hexagonal Se1 Si2 Sn4 Te1 (P-6m2, no. 187)
functional: DFT-LDA
E_f: 0.1 eV atom⁻¹

In2SnN (P63/mmc)
functional: DFT (PBEsol)
E_f: 0.2 eV atom⁻¹